Simulation summary

r²SCAN run on AlWO4 in C2/m, monoclinic, Na_Al center, 1 out of 6 finished: a = 9.170 Å, cell length b = 5.846 Å, unit-cell edge length c = 4.586 Å, average distance from the dopant site to its 6 nearest neighbors = 2.171 Å, relative variation of the volume per atom = 3.361 %
r²SCAN run on InAu in P63/mmc, hexagonal finished: average DOS within approximately ±0.2 eV of the Fermi level = 0.403 states/eV per atom, mean carrier speed at the Fermi energy = 10.80 10⁵ m/s
r²SCAN run on HfTiNbPd in P4mm finished: volume = 18 Å³/atom
r²SCAN run on chalcopyrite SnZnAs2, Co_Zn center, 1 out of 10 finished: a = 5.852 Å, unit-cell edge length c = 11.75 Å, average distance from the dopant site to its 4 nearest neighbors = 2.391 Å, relative variation of the volume per atom = -0.465 %